According to ωB97X-D3(BJ), gaseous La(iPr-fmd)3⁺ (doublet, cation of: tris(N,N'-diisopropylformamidinato)lanthanum) has a Hirshfeld charge on the La atom of 0.74 e, a least positive Hirshfeld charge on one N,N'-diisopropylformamidinato ligand of -0.13 e, a most positive Hirshfeld charge on one N,N'-diisopropylformamidinato ligand of 0.51 e, a Hirshfeld spin population on the La atom of 0.01, a lowest Hirshfeld spin population on one N,N'-diisopropylformamidinato ligand of 0.00 and a highest Hirshfeld spin population on one N,N'-diisopropylformamidinato ligand of 0.99.
According to ωB97X-D3(BJ), gaseous LaEt2(NH2) (name: amidodiethyllanthanum) has a Hirshfeld charge on the La atom of 0.82 e, a Hirshfeld charge on each ethyl ligand of -0.25 e and a Hirshfeld charge on the amido ligand of -0.33 e.
According to ωB97X-D3(BJ), gaseous LaCl2(OEt)⁻ (doublet, anion of: dichloro(ethoxo)lanthanum) has a Hirshfeld charge on the La atom of 0.26 e, a Hirshfeld charge on each Cl atom of -0.43 e, a Hirshfeld charge on the ethoxo ligand of -0.40 e, a Hirshfeld spin population on the La atom of 0.95, a Hirshfeld spin population on each Cl atom of 0.01 and a Hirshfeld spin population on the ethoxo ligand of 0.02.